Calculated properties

Crystal  System  Theory  Remark  Result
Ir-for-W substitution in amorphous Ru₄₆W₂₈N₂₆  avg. over sites  PBEsol on r2SCAN geometries  not checked against measurements; a learned potential made the glass; some hops end in hardly any well; only 2 sites gave a value; sites were chosen for an easy hop of the host's atom  E_m into a neighbouring V_W 1.36 eV; vacancy-mechanism activation energy referenced to W self-diffusion, ΔE_m − E_b with E_b positive for attraction 0.00 eV
Zr on W's site in amorphous W2N  mean over sites  PBEsol on r2SCAN geometries  not checked against measurements; a learned potential made the glass; some hops end in hardly any well; some hops don't start from their lowest state; sites were chosen for an easy hop of the host's atom  E_m into a neighbouring V_W 0.67 eV
Ir-for-W substitution in amorphous W₃₆Si₁₄N₅₀  avg. over sites  PBEsol on r2SCAN geometries  not checked against measurements; a learned potential made the glass; some hops don't start from their lowest state; some hops end in hardly any well; the glass settled further at some sites; sites were chosen for an easy hop of the host's atom  E_m into a neighbouring V_W 1.30 eV
Y-for-W substitution in amorphous W₂N  avg. over sites  DFT-r2SCAN  not checked against measurements; a learned potential made the glass; only 2 sites gave a value; sites were chosen for an easy hop of the host's atom  E_m into a neighbouring V_W 0.56 eV; vacancy-mechanism activation energy referenced to W self-diffusion, ΔE_m − E_b with E_b positive for attraction -2.64 eV